{"compound": "RhSbSe", "space_group": "P2₁3", "method": "strained cells' stresses (r2SCAN)", "longitudinal (P-wave) modulus fed into AMSET [GPa]": 223}
{"compound": "cesium bismuth molybdenum oxide (CsBiMo₂O₈)", "space_group": "P2/c", "system": "temperature: 600, bands: hse06, carriers: electrons, doping: 19", "method": "strained cells' stresses (r2SCAN)", "longitudinal (P-wave) modulus fed into AMSET [GPa]": 50}
{"compound": "ordered Hg₀.₅Zn₀.₅S", "space_group": "R3m", "method": "strained cells' stresses (r2SCAN)", "longitudinal (P-wave) modulus fed into AMSET [GPa]": 95}
{"compound": "Bi4In2S9", "space_group": "P-3c1", "method": "strained cells' stresses (r2SCAN+rVV10)", "longitudinal (P-wave) modulus fed into AMSET [GPa]": 101}
{"compound": "chalcopyrite CuAlTe₂", "system": "temperature: 900, bands: hse06, carriers: electrons, doping: 19", "method": "strained cells' stresses (r2SCAN)", "longitudinal (P-wave) modulus fed into AMSET [GPa]": 92}
{"compound": "ordered AgInTe₁.₅Se₀.₅", "space_group": "C2", "method": "strained cells' stresses (r2SCAN+rVV10)", "longitudinal (P-wave) modulus fed into AMSET [GPa]": 64}
{"compound": "sodium silver iodide (Na₅AgI₄)", "space_group": "I4/mmm", "method": "strained cells' stresses (r2SCAN+rVV10)", "longitudinal (P-wave) modulus fed into AMSET [GPa]": 31}
{"compound": "BeGeAs2", "space_group": "I-42d", "method": "strained cells' stresses (r2SCAN)", "longitudinal (P-wave) modulus fed into AMSET [GPa]": 152}
{"compound": "scandium indium selenide (Sc₃InSe₆)", "space_group": "R3", "method": "strained cells' stresses (r2SCAN)", "longitudinal (P-wave) modulus fed into AMSET [GPa]": 108}
{"compound": "sodium silver antimonide (Na₂AgSb)", "space_group": "Cmcm", "method": "strained cells' stresses (r2SCAN)", "longitudinal (P-wave) modulus fed into AMSET [GPa]": 48}
{"compound": "ZnAlAsSe", "space_group": "Pmn2₁", "system": "temperature: 900, bands: hse06, carriers: holes, doping: 19", "method": "strained cells' stresses (r2SCAN)", "longitudinal (P-wave) modulus fed into AMSET [GPa]": 118}
{"compound": "Na-In-Sn compound NaInSn₂", "space_group": "P2₁2₁2₁", "system": "temperature: 300, bands: hse06, carriers: electrons, doping: 19", "method": "strained cells' stresses (r2SCAN+rVV10)", "longitudinal (P-wave) modulus fed into AMSET [GPa]": 64}
{"compound": "Ag₂GaBO₄", "space_group": "I-4", "method": "strained cells' stresses (r2SCAN)", "longitudinal (P-wave) modulus fed into AMSET [GPa]": 197}
{"compound": "ZnAlSbTe", "space_group": "R3m", "method": "strained cells' stresses (r2SCAN)", "longitudinal (P-wave) modulus fed into AMSET [GPa]": 90}
{"compound": "MgHg3Te4", "space_group": "P-43m", "method": "strained cells' stresses (r2SCAN+rVV10)", "longitudinal (P-wave) modulus fed into AMSET [GPa]": 59}
{"compound": "ZnAlPSe", "space_group": "Pca2₁", "system": "temperature: 900, bands: hse06, carriers: holes, doping: 19", "method": "strained cells' stresses (r2SCAN+rVV10)", "longitudinal (P-wave) modulus fed into AMSET [GPa]": 129}
{"compound": "LaZnPO", "space_group": "P4/nmm", "method": "strained cells' stresses (r2SCAN+rVV10)", "longitudinal (P-wave) modulus fed into AMSET [GPa]": 147}
{"compound": "CuAu-ordered CuGaS₂", "space_group": "P-4m2", "method": "strained cells' stresses (r2SCAN)", "longitudinal (P-wave) modulus fed into AMSET [GPa]": 138}
{"compound": "rubidium telluride (Rb₂Te₃)", "space_group": "Pnma", "method": "strained cells' stresses (r2SCAN)", "longitudinal (P-wave) modulus fed into AMSET [GPa]": 23}
{"compound": "silver zinc indium selenide (AgZnInSe₃)", "space_group": "Cm", "method": "strained cells' stresses (r2SCAN)", "longitudinal (P-wave) modulus fed into AMSET [GPa]": 79}
{"compound": "zinc indium tin phosphide (ZnIn₂SnP₄)", "space_group": "I-4", "system": "temperature: 600, carriers: electrons, doping: 19", "method": "strained cells' stresses (r2SCAN+rVV10)", "longitudinal (P-wave) modulus fed into AMSET [GPa]": 124}
{"compound": "BaSnGe₃O₉", "space_group": "P-6c2", "method": "strained cells' stresses (r2SCAN)", "longitudinal (P-wave) modulus fed into AMSET [GPa]": 159}
{"compound": "Lu₂TeS₂", "space_group": "Immm", "method": "strained cells' stresses (r2SCAN+rVV10)", "longitudinal (P-wave) modulus fed into AMSET [GPa]": 95}
{"compound": "ordered Mg₀.₈Cd₀.₂Te", "space_group": "P3m1", "method": "strained cells' stresses (r2SCAN+rVV10)", "longitudinal (P-wave) modulus fed into AMSET [GPa]": 56}